Cu2NiO4 (Imma, no. 74) by PBEsol (remark: doubtful: it includes the strain energy of another functional's geometry) -> energy of mixing from Ni3O4 and Cu3O4 in the Fd-3m structure -79.31 meV/atom